DFT results

compound, space group, method, remark, electron effective mass [m₀]
YScNb2O8, I-4, r2SCAN+D3(BJ)-ATM, -, 3.25
ZnAlInTiO6, R3, r²SCAN, doubtful, 1.12
K4Be4AsP3, Imm2, SOGGA11, -, 0.32
aluminum gallium selenide AlGaSe3, "Cc, #9", LDA, -, 0.37
HfZrN2O, "I4mm, #107", PBEsol, doubtful, 0.32
lead cadmium sulfide Pb2CdS3, "Immm, #71", r²SCAN, doubtful, 0.26
SrGeS2, "R-3m, #166", TASK, -, 0.36
MgMn3OTe3, C2, r²SCAN, -, 0.44
magnesium zinc tungsten nitride MgZn2WN4, "I-42m, #121", LDA, -, 0.58
Na3WO3F3, "R3, #146", PBEsol, -, 2.40
BeCd4SSe4, "R3m, #160", PBEsol, -, 0.09
strontium calcium oxide SrCaO2, "R-3m, #166", mTASK, -, 0.55
cesium copper cadmium telluride CsCuCdTe2, "Cmme, #67", LDA, -, 0.21
B2Al2P3As, "P3m1, #156", PBEsol, -, 0.27
RbKTl2Br3Cl, Pm, PBEsol, -, 0.43
CaTlInBrCl3, "Cm, #8", r²SCAN, -, 0.61
potassium gallium hydride K2GaH5, "P4/mmm, #123", MS2, -, 0.42
Mg2HgZnS4, P3m1, LDA, -, 0.17
MgZn3SeTe3, "R3m, #160", PBEsol, -, 0.10
SrPb4Se5, Immm, r²SCAN, doubtful, 0.35
Sn2Ge2Te5Se3, "P1, #1", r²SCAN, doubtful: it relaxed to a cell whose proportions differ from the given one's by over 8%, 0.14
Cs2Au6Se3S, Cm, PBEsol, -, 0.39
Sn2SSe3, "C2, #5", r2SCAN+D3(BJ)-ATM, -, 0.26
MgCdZn5Se7, R3m, r²SCAN, -, 0.13